Simulation summary

Crystal & Symmetry & Case & Functional & Remark & Result & observed \\
\hline
phenacite-type germanium(IV) nitride(0001) surface & - & 7.7 Å slab & DFT (PBEsol) & - & ionization potential 5.99 eV & - \\
PtSnS$_{2}$Se$_{2}$ & C2/m & two-dimensional crystal, 1-layer-thick film & r2SCAN meta-GGA & - & calculated band gap 1.44 eV & - \\
Al$_{2}$CoRu(110) surface & P4/mmm & 8.2 Å slab & PW91 & doubtful: it includes the strain energy of another functional's geometry & surface energy γ 2.14 J/m^2 & - \\
Bi$_{2}$Rb & I4$_{1}$/amd & - & DFT (PBEsol) & - & volume 36.0 Å^3/atom & - \\
AlGaInSb$_{3}$(100) surface & Imm2 & 4.4 Å slab & PBE+D3 & - & electron affinity (EA) 3.89 eV & - \\
ordered Mg$_{0.25}$Cd$_{0.25}$Zn$_{0.5}$O & Pm & - & GW (G₀W₀@PBEsol) & - & calculated band gap 1.56 eV & - \\
CdMgZn2Te4 & Pm & - & DFT (PBEsol) & - & volume 30.8 Å^3/atom & - \\
GaInNAs(11-20) surface & R3m & 7.1 Å slab & DFT-LDA & - & electron affinity (EA) 4.54 eV & - \\
Heusler SnNi$_{2}$Li & - & - & DFT (PBEsol) & - & calculated band gap 0.00 eV & - \\
anatase hafnia & - & v$_{\mathrm{Hf}}^{×}$, 30-site supercell & DFT (PBEsol) & - & total spin moment m$_{s}$ of the cell 4 Bohr magnetons; largest local magnetic moment (spin contribution) 0.516 Bohr magnetons & - \\
LaI$_{2}$ (lanthanum diiodide) & I4/mmm & two-dimensional crystal, layer count 2 & PBE+D3(BJ) & - & mean nearest-neighbor separation 3.345 Å; thickness t measured between outermost atomic centres 10.67 Å; average layer-to-layer distance 6.875 Å & - \\
hcp zinc(0001) surface & - & 20.9 Å slab & DFT (PBE) & - & electronic density of states near the Fermi level (within about 0.2 eV) 0.190 states/eV per atom & - \\
Ga$_{2}$InAs$_{3}$ & P2$_{1}$ & Si$_{\mathrm{Ga}}$ (site 1 of 2), 1 out of 8 & DFT (PBEsol) & doubtful & substitution energy 1.04 eV & - \\
NbSiC$_{2}$(11-20) surface & R3m & 4.8 Å slab & DFT (PBE) & - & electronic density of states near the Fermi level (within about 0.2 eV) 0.271 states/eV per atom & - \\
Hf$_{3}$Sn$_{4}$GeN$_{8}$ & Pm & - & DFT (PBE) & doubtful: it includes the strain energy of another functional's geometry & formation energy from the elements -0.45 eV/atom & - \\
ZrTi$_{2}$S$_{6}$ & P-3m1 & zirconium-site vanadium, 1 out of 4 & PBE+D3(BJ) & - & a 3.419 Å; c-axis lattice parameter 16.61 Å; average nearest-neighbor distance at the 6-coordinate dopant site 2.388 Å; relative change in volume per atom -2.867 % & - \\
AlNb$_{4}$TiC$_{2}$(11-20) surface & P-6m2 & 6.1 Å slab & vdW-DF-cx & doubtful: it includes the strain energy of another functional's geometry & surface energy γ 3.03 J/m^2 & - \\
ordered In$_{0.8}$Ga$_{0.2}$Sb$_{0.4}$As$_{0.6}$ & Cm & - & SevenNet-0 (machine-learned potential) & - & bulk modulus B 42 GPa & - \\
IrTi$_{3}$Si$_{4}$ & Pm & - & r2SCAN meta-GGA & - & electronic density of states near the Fermi level (within about 0.4 eV) 0.513 states/eV per atom & - \\
Ti$_{2}$CN(10-10) surface & R-3m & 4.3 Å slab & DFT (PBE) & - & electronic density of states near the Fermi level (within about 0.2 eV) 0.550 states/eV per atom & - \\
SiO$_{2}$ (silicon dioxide) & Cc & (010)-oriented surface, 4.4 Å slab & DFT-LDA & doubtful: it includes the strain energy of another functional's geometry & surface energy γ 0.65 J/m^2 & SiO2 (phase not stated): mean surface energy 0.287 J/m² (surface free energy in vacuo) \\
BN (boron nitride) & P-6m2 & two-dimensional crystal, layer count 4 & r2SCAN meta-GGA & doubtful & ionization potential 6.11 eV & - \\
ordered ScTa$_{0.5}$Nb$_{0.5}$O$_{4}$ & P1 & - & DFT-LDA & - & ΔH$_{mix}$ relative to ScTaO$_{4}$ (Pc) and ScNbO$_{4}$ (Pc) 0.177 meV per atom & - \\
BiSbTe$_{2}$ & P3m1 & Te$_{\mathrm{Sb}}^{×}$ (site 3 of 3), 36-atom cell, chemical potentials of the pure elements & r2SCAN meta-GGA & doubtful: it includes the strain energy of another functional's geometry & defect formation enthalpy ΔH$_{f}$ 0.08 eV & - \\
WZrSi2 & Pmc21 & (010) surface, 5.0 Å film & r2SCAN meta-GGA & - & electronic density of states near the Fermi level (within about 0.2 eV) 0.272 states/eV per atom & - \\
Ag$_{7}$CuO$_{4}$ & R-3m & Cu$_{\mathrm{Ag}}^{×}$ (site 3 of 3), 24-site supercell & DFT (PBE) & - & mean radial displacement of the defect's first coordination shell (positive outward) -0.228 Å; max. displacement of host atoms 0.228 Å & - \\
NiCdO$_{2}$ & R-3m & v$_{\mathrm{Ni}}^{×}$, 28-atom cell, chemical potentials of the pure elements & DFT (PBE) & doubtful: it includes the strain energy of another functional's geometry & defect formation enthalpy ΔH$_{f}$ 1.06 eV & - \\
Na$_{3}$AsSe$_{3}$ & P2$_{1}$3 & Si$_{\mathrm{As}}$, 1 out of 4 & DFT (PBEsol) & - & total spin moment m$_{s}$ of the cell 1 Bohr magnetons; largest local magnetic moment (spin contribution) 0.190 Bohr magnetons & - \\
YNiRh4 & Cmmm & - & DFT (PBEsol) & - & calculated band gap 0.00 eV & - \\
ordered Hf$_{0.75}$Zr$_{0.25}$O$_{2}$ & Pmm2 & v$_{\mathrm{Hf}}^{×}$ (site 2 of 2), 24-atom cell, chemical potentials of the pure elements & SevenNet-l3i5 (machine-learned potential) & - & defect formation enthalpy ΔH$_{f}$ 15.98 eV & - \\
CoFe$_{4}$(001) surface & I4/mmm & 7.1 Å slab & DFT (PBE) & - & surface energy γ 2.59 J/m^2 & - \\
Mo (molybdenum) & - & (110)-oriented surface, 13.4 Å slab & DFT (PBE) & - & electronic density of states near the Fermi level (within about 0.2 eV) 0.835 states/eV per atom & - \\